First-principles data

* an O vacancy with added F near the interface of amorphous ZrO2 on amorphous Al2O3, 5.2 Å into the amorphous Al2O3 from interface 1: DFT-HSE06 (remark: one site in one model; a nearby site is lower; a lower state of another sort isn't counted; not checked against measurements) binding energy (positive if bound) relative to interstitial F 5.5 Å into the amorphous Al2O3 (Fermi level at the CBM of amorphous ZrO2) -1.09 eV